Computed values

formula & symmetry & case & functional & result \\
\hline
monoclinic SrSi$_{7}$N$_{10}$ & Pc, monoclinic & temp. 300 K & DFT-r2SCAN & lattice thermal conductivity (a) 3.4 W/(m K); lattice thermal conductivity (b) 3.5 W/(m K); lattice thermal conductivity (c) 4.5 W/(m K) \\
rhombohedral CdAl$_{4}$As$_{4}$S & R3m, rhombohedral & temp. 600 K & DFT-r2SCAN & lattice thermal conductivity (a) 11 W/(m K); lattice thermal conductivity (b) 11 W/(m K); lattice thermal conductivity (c) 3.5 W/(m K) \\
Ruddlesden-Popper Sr$_{3}$Mn$_{2}$O$_{7}$ & - & temp. 600 K & r2SCAN+U & lattice thermal conductivity (a) 5.0 W/(m K); lattice thermal conductivity (b) 5.0 W/(m K); lattice thermal conductivity (c) 2.6 W/(m K) \\
cubic Sr$_{2}$AuAs & Fm-3m, cubic & temp. 300 K & r2SCAN+rVV10 & lattice thermal conductivity 1.4 W/(m K); isotopically pure lattice thermal conductivity 1.4 W/(m K); lattice thermal conductivity in 100 nm grains 1.1 W/(m K); lattice thermal diffusivity 0.92 mm²/s; isochoric heat capacity 1.50 MJ/(m³ K); heat capacity weighted anharmonic linewidth percent of frequency 4.2 \\